First-principles data

NbCoGe2 (space group P4/nmm, No. 129) by MACE-MPA-0 (machine-learned potential) → lowest optical phonon frequency at Γ (imaginary shown as negative) 108.7 cm-1
TaHf3N4 (space group Pmm2, No. 25), Ti_Hf (site 2 of 3), 1 of 12 replaced by MS-B86bl (remark: doubtful: it includes the strain energy of another functional's geometry) → substitution energy 0.14 eV